DFT results

Within hybrid DFT (HSE06), zirconium-site palladium (PdZr) in monoclinic zirconium dioxide (in its lowest form at each charge) (remark: the supercell may bias an open shell's anisotropy; not checked against measurements) is found to have a change in formation energy at a hydrostatic volume change of -1.5% (charge -1, Fermi level at the valence band top) of 52 meV, a change in formation energy at a hydrostatic volume change of +1.5% (charge -1, Fermi level at the valence band top) of -33 meV, a change in formation energy at -2% biaxial strain in the (001) plane (charge -1, Fermi level at the valence band top) of 106 meV, a change in formation energy at +2% biaxial strain in the (001) plane (charge -1, Fermi level at the valence band top) of -99 meV, a change in formation energy at -1% strain under uniaxial stress along [100] (charge -1, Fermi level at the valence band top) of 59 meV and a change in formation energy at +1% strain under uniaxial stress along [100] (charge -1, Fermi level at the valence band top) of -58 meV.
A nitrogen interstitial defect complexed with an oxygen interstitial defect (N_i–O_i) in silicon (in its lowest form at each charge) was studied in hybrid DFT (HSE06), where its change in formation energy at a hydrostatic volume change of -1.5% (charge +1, Fermi level at the valence band top) equals 125 meV, its change in formation energy at a hydrostatic volume change of +1.5% (charge +1, Fermi level at the valence band top) equals -119 meV, its change in formation energy at -2% biaxial strain in the (001) plane in the most favourable orientation (charge +1, Fermi level at the valence band top) equals -80 meV, its change in formation energy at +2% biaxial strain in the (001) plane in the most favourable orientation (charge +1, Fermi level at the valence band top) equals -221 meV, its change in formation energy at -1% strain under uniaxial stress along [110] in the most favourable orientation (charge +1, Fermi level at the valence band top) equals -17 meV and its change in formation energy at +1% strain under uniaxial stress along [110] in the most favourable orientation (charge +1, Fermi level at the valence band top) equals -104 meV.
A cobalt interstitial defect (Co_i) in monoclinic hafnia (P21/c) (in its lowest form at each charge) was studied in hybrid DFT (HSE06) (remark: the supercell may bias an open shell's anisotropy; not checked against measurements), where its change in formation energy at a hydrostatic volume change of -1.5% (charge +1, Fermi level at the valence band top) equals 113 meV, its change in formation energy at a hydrostatic volume change of +1.5% (charge +1, Fermi level at the valence band top) equals -122 meV, its change in formation energy at -2% biaxial strain in the (001) plane (charge +1, Fermi level at the valence band top) equals 172 meV, its change in formation energy at +2% biaxial strain in the (001) plane (charge +1, Fermi level at the valence band top) equals -193 meV, its change in formation energy at -1% strain under uniaxial stress along [100] (charge +1, Fermi level at the valence band top) equals 24 meV and its change in formation energy at +1% strain under uniaxial stress along [100] (charge +1, Fermi level at the valence band top) equals -27 meV.
Carbon-site beryllium (BeC) in 4H-silicon carbide (in its lowest form at each charge) was studied in hybrid DFT (HSE06) (remark: the same atoms are lower as another defect; not checked against measurements), where its change in formation energy at a hydrostatic volume change of -1.5% (charge -2, Fermi level at the valence band top) equals 235 meV, its change in formation energy at a hydrostatic volume change of +1.5% (charge -2, Fermi level at the valence band top) equals -235 meV, its change in formation energy at -2% biaxial strain in the (001) plane (charge -2, Fermi level at the valence band top) equals 395 meV, its change in formation energy at +2% biaxial strain in the (001) plane (charge -2, Fermi level at the valence band top) equals -767 meV, its change in formation energy at -1% strain under uniaxial stress along [100] in the most favourable orientation (charge -2, Fermi level at the valence band top) equals -25 meV and its change in formation energy at +1% strain under uniaxial stress along [100] in the most favourable orientation (charge -2, Fermi level at the valence band top) equals -188 meV.
Within hybrid DFT (HSE06), a gallium-on-zinc antisite defect complexed with an indium vacancy (GaZn–VIn) in IGZO (P2/m) (with its cations ordered, in its lowest form at each charge) (remark: the supercell may bias an open shell's anisotropy; not checked against measurements) is found to have a change in formation energy at a hydrostatic volume change of -1.5% (charge -1, Fermi level at the valence band top) of -9 meV, a change in formation energy at a hydrostatic volume change of +1.5% (charge -1, Fermi level at the valence band top) of -2 meV, a change in formation energy at -2% biaxial strain in the (001) plane (charge -1, Fermi level at the valence band top) of -212 meV, a change in formation energy at +2% biaxial strain in the (001) plane (charge -1, Fermi level at the valence band top) of 14 meV, a change in formation energy at -1% strain under uniaxial stress along [100] (charge -1, Fermi level at the valence band top) of -46 meV and a change in formation energy at +1% strain under uniaxial stress along [100] (charge -1, Fermi level at the valence band top) of 34 meV.
An aluminum vacancy complexed with a nitrogen vacancy (VAl–VN) in aluminum nitride (in its lowest form at each charge) was studied in hybrid DFT (HSE06) (remark: not checked against measurements), where its change in formation energy at a hydrostatic volume change of -1.5% (charge -2, Fermi level at the valence band top) equals 20 meV, its change in formation energy at a hydrostatic volume change of +1.5% (charge -2, Fermi level at the valence band top) equals -43 meV, its change in formation energy at -2% biaxial strain in the (001) plane (charge -2, Fermi level at the valence band top) equals 435 meV, its change in formation energy at +2% biaxial strain in the (001) plane (charge -2, Fermi level at the valence band top) equals -651 meV, its change in formation energy at -1% strain under uniaxial stress along [100] in the most favourable orientation (charge -2, Fermi level at the valence band top) equals 76 meV and its change in formation energy at +1% strain under uniaxial stress along [100] in the most favourable orientation (charge -2, Fermi level at the valence band top) equals -121 meV.
Nitrogen-site carbon complexed with an oxygen interstitial defect (C_N–O_i) in beta-silicon nitride (in its lowest form at each charge) was studied in hybrid DFT (HSE06) (remark: not checked against measurements), where its change in formation energy at a hydrostatic volume change of -1.5% (charge +1, Fermi level at the valence band top) equals 310 meV, its change in formation energy at a hydrostatic volume change of +1.5% (charge +1, Fermi level at the valence band top) equals -309 meV, its change in formation energy at -2% biaxial strain in the (001) plane (charge +1, Fermi level at the valence band top) equals 945 meV, its change in formation energy at +2% biaxial strain in the (001) plane (charge +1, Fermi level at the valence band top) equals -1014 meV, its change in formation energy at -1% strain under uniaxial stress along [100] in the most favourable orientation (charge +1, Fermi level at the valence band top) equals 103 meV and its change in formation energy at +1% strain under uniaxial stress along [100] in the most favourable orientation (charge +1, Fermi level at the valence band top) equals -182 meV.